Simulation summary

SbTeI in P3m1 / G₀W₀@r2SCAN (with r2SCAN's spin-orbit coupling added) / calculated G0W0+SOC direct band gap 0.91 eV / calculated energy difference between the lowest direct and fundamental quasiparticle gaps (G₀W₀ including spin–orbit coupling) 0.00 eV
LiLa2YHfTiO9 in P-1 / r²SCAN / shear modulus μ 76 GPa / Young's modulus E 191 GPa
Cu2Ge2MoTe5 in P-1 / r2SCAN+rVV10 / magnetic moment 0.0 μ_B/atom
CaBeMn3O8 in R-3m / HSE06 / calculated direct band gap 3.16 eV / volumetric mass density 4.29 g/cc / energy relative to competing phases 206 meV atom⁻¹